Calculations on KNaPrTaO5 in P4/nmm with r2SCAN meta-GGA yield a density of states effective mass for electrons of 0.96 mₑ, an effective density of states in the conduction band at 300 K of 2.3e+19 per cm³, an energy distance from the lowest conduction band to the next of 0.81 eV, a hole effective mass of 2.0 mₑ, a hole DOS mass mdh of 3.4 mₑ and a valence-band effective DOS at 300 K of 1.6e+20 per cm³.

With r2SCAN meta-GGA, we obtain for K2LaNpO6 in Fm-3m a density of states effective mass for electrons of 49 mₑ, an effective density of states in the conduction band at 300 K of 8.5e+21 per cm³, an energy distance from the lowest conduction band to the next of 0.83 eV, a hole effective mass of 1.7 mₑ, a hole DOS mass mdh of 6.0 mₑ and a valence-band effective DOS at 300 K of 3.7e+20 per cm³.

Calculations on Bi2CdO4 in I4_1/amd with r2SCAN meta-GGA yield a density of states effective mass for electrons of 2.3 mₑ, an effective density of states in the conduction band at 300 K of 8.9e+19 per cm³, an energy distance from the lowest conduction band to the next of 0.09 eV, a hole effective mass of 12 mₑ, a hole DOS mass mdh of 16 mₑ and a valence-band effective DOS at 300 K of 1.6e+21 per cm³.

With r2SCAN meta-GGA, we obtain for Na2CaPuO4 in P2/m a density of states effective mass for electrons of 9.2 mₑ, an effective density of states in the conduction band at 300 K of 7e+20 per cm³, a separation between the lowest conduction band and the next one of the same spin of 0.00 eV, a hole effective mass of 26 mₑ, a hole DOS mass mdh of 16 mₑ and a valence-band effective DOS at 300 K of 1.5e+21 per cm³.